Q: What does HSE give for NaAsS₂ (001) (#15) (11.0 Å slab)?
A: The EA is 3.6 eV.

Q: What does optPBE-vdW give for Co (0001) (#191) (8.8 Å slab)?
A: The surface energy γ is 2.8 J m⁻².
In the lab, Co (phase not stated) shows a mean surface energy of 2.282 J/m² (high temperature, printed temperature unit doubtful).

Q: What does EAM (force field) give for Ni₂Cu₅ (#71)?
A: The average volume per atom is 12 Å³/atom.

Task: estimate the GGA-PBEsol result for Au₅Zn₄Al (110) (#123) (6.7 Å slab).
Answer: vacuum work function 4.7 eV